First-principles data

compound  symmetry  functional  effective mass of electrons [m_e]
monoclinic C7H4Cl2N4  #14  r2SCAN+rVV10  2.40
cubic AlNb4Te4Se4  #216  r2SCAN+rVV10  2.50
tetragonal PbMn2F8  #121  r2SCAN+U  1.90
tetragonal K2ZnGeTe4  #121  r2SCAN+rVV10  0.32
Tl2MoO2F4  Ama2  DFT-r2SCAN  8.10
orthorhombic AsCl5  #59  r2SCAN+rVV10  0.86
triclinic C9H11O3N  #1  r2SCAN+rVV10  2.80
monoclinic C5H9Br4FeN2  #4  r2SCAN+rVV10  34.00
MgCo4O8  R3m  r2SCAN+U  2.90
CsCr5S8  C2/m  DFT-r2SCAN  1.30
Na2Mn2TiSe6  C2/m  DFT-r2SCAN  1.90
tetragonal HfSnO4  #109  DFT-r2SCAN  0.36